Calculated properties

compound, space group, system, method, result
TlSeO3F, P21/m, -, r2SCAN+D3(BJ), volume 16.0 Å³ per atom
GeMoO2, "R-3m, rhombohedral", -, HSE, formation energy -1.11 eV per atom
C2ClNO, "P-1, triclinic", external pressure of 6 GPa, HSE06+D3(BJ), lowest optical phonon at the zone centre (negative if imaginary) 105.5 cm⁻¹
TiTaNi2Al4, Pmm2, -, HSE, volume 14.3 Å³ per atom